- C1 Mn2 Mo3 in R3: GGA-PBEsol magnetic moment 0.08 Bohr magnetons per atom
- Co1 F1 O2 Sr1 in P-1: r²SCAN+U V/N 12.9 Å^3/atom